First-principles data

## Ga3NSbAs (Cc, monoclinic)
PBEsol results
energy of formation: -0.12 eV per atom

## SrCa2Ga3 (P4/mmm, tetragonal)
HSE06 results
energy of formation: -0.37 eV per atom

## GaBP2 (P-4m2, tetragonal)
r2SCAN results
energy of formation: -0.27 eV per atom

## TaHfMo4 (P-3m1, trigonal)
GAM results
energy of formation: -0.01 eV per atom

## HfZrTiN2 (R3m, rhombohedral)
r2SCAN results
energy of formation: -1.60 eV per atom

## TaReS3Se (P3m1, trigonal)
r2SCAN+D3(BJ) results
energy of formation: -0.77 eV per atom

## Ba4Cd2BiAsSb2 (Pm, monoclinic)
r2SCAN results
energy of formation: -1.01 eV per atom

## Ti4Pt3NiGe4 (R3m, rhombohedral)
PET-OMat-S (machine-learned potential) results
energy of formation: -0.81 eV per atom

## Ga2Al3P3As2 (Imm2, orthorhombic)
PET-OMAD-S (machine-learned potential) results
energy of formation: -0.45 eV per atom

## HgZnO2 (R3m, rhombohedral)
MACE-MPA-0 (machine-learned potential) results
energy of formation: -0.89 eV per atom

## Nb4SiGe3Se4 (I-42m, tetragonal)
optPBE-vdW results
energy of formation: -0.50 eV per atom

## Cd3S2Se (P63mc, hexagonal)
PET-MAD-S 1.6 (machine-learned potential) results
energy of formation: -0.80 eV per atom

## Y3Sc3AuSi2 (P-62m, hexagonal)
LDA results
remark: doubtful: it includes the strain energy of another functional's geometry
energy of formation: -0.68 eV per atom

## K2NbAsO6 (Fm-3m)
r2SCAN results
energy of formation: -2.15 eV per atom

## Hg3Al3S3IBr2 (P31m, trigonal)
PBEsol results
energy of formation: -0.73 eV per atom

## Cu2In (I4/mmm)
SOGGA11 results
energy of formation: 0.02 eV per atom
lab value: Cu2In (η, P63/mmc): formation enthalpy -24 kJ/mol

## Ba4CuZn (P4/mmm, tetragonal)
r2SCAN results
energy of formation: -0.05 eV per atom

## LaAuGa3 (I4mm, tetragonal)
r2SCAN results
energy of formation: -0.73 eV per atom

## Zr2CAs (R3m)
TPSS results
energy of formation: -1.07 eV per atom

## Y2ScCu3O6 (C2/m, monoclinic)
WC results
remark: doubtful: it includes the strain energy of another functional's geometry
energy of formation: -2.41 eV per atom

## half-Heusler ScRhTe
PBEsol results
energy of formation: -1.09 eV per atom

## Si2GeGa (Cm, monoclinic)
r2SCAN results
energy of formation: 0.28 eV per atom

## InGa3AsP3 (R3m, rhombohedral)
PET-OMAD-S (machine-learned potential) results
energy of formation: -0.31 eV per atom

## Ba3CoN2O (P4/mmm, tetragonal)
r2SCAN results
energy of formation: -1.20 eV per atom

## Ca2Ag3 (Immm, orthorhombic)
HSE06 results
remark: doubtful: it includes the strain energy of another functional's geometry
energy of formation: -0.26 eV per atom

## SnHgSeTe (Pmc21)
r2SCAN+rVV10 results
energy of formation: -0.21 eV per atom

## BaNiCuSi (P63mc, hexagonal)
WC results
remark: doubtful: it includes the strain energy of another functional's geometry
energy of formation: -0.36 eV per atom

## Y2RuNi (P4/mmm, tetragonal)
r2SCAN results
energy of formation: -0.37 eV per atom

## Ru3Ir (Pmm2)
BLYP results
energy of formation: -0.04 eV per atom

## La2PtCuP2 (P-6m2, hexagonal)
SevenNet-l3i5 (machine-learned potential) results
energy of formation: -1.23 eV per atom

## Mo3S5Se (Cm)
optB88-vdW results
remark: doubtful: it includes the strain energy of another functional's geometry
energy of formation: -0.85 eV per atom

## Cd4Hg2S3Te2Se (Cm, monoclinic)
LDA results
remark: doubtful: it includes the strain energy of another functional's geometry
energy of formation: -0.37 eV per atom